Calculated properties

compound; symmetry; theory; result
AsBiCa4; I4mm; PBE+D3; lowest optical phonon frequency at Γ (imaginary shown as negative) 67.95 1/cm
Cd2S3Zn; P3m1; PBE; incompressibility 57 GPa
HfZrTi2O8; I-4m2; PBEsol; theoretical electronic band gap 3.53 eV
Pb2Si; Imm2; r²SCAN; cell volume per atom 33.5 Å^3/atom